Computed values

When the reaction AlMe3 → AlMe2* + Me* (dissociative adsorption) on bare Ta(110) (1.23 nm² cell) is calculated with r2SCAN+rVV10, the R(Al-C) in the transition-state geometry, bond broken is 2.23 Å and the lower bound on the TS imaginary frequency is 131 cm-1.